| Crystal | System | Functional | Remark | net atomic charge on the attacked Al (Bader) [e] | Bader charge on the leaving N atom [e] | AIM charge on the nitrogen atom from the reactant molecule [e] | Bader charge q(H) of the transferred atom [e] |
|---|---|---|---|---|---|---|---|
| AlN in the amorphous state | reaction Al-N + NH3 → Al-NH2 + H-N of one molecule with one Al-N bond, at one 1.9 Å bond picked as typical, with the attacked Al bonded to 4 N, and the leaving N to 4 Al at angles of 112°, 116° and 121° to the bond, with the molecule beside it, before it reacts | r2SCAN+rVV10 | a learned potential made the glass; other bonds change too | 2.40 | -2.31 | -1.50 | 0.46 |